How well do first-principles methods describe BiOsSe (P21/c)?

Density
- lab: 12.54 g/cm³ (arsenopyrite type, 298 K, X-ray density)
- calculated, DFT-r2SCAN: 12.37 g/cm³
- calculated, r2SCAN+rVV10: 12.52 g/cm³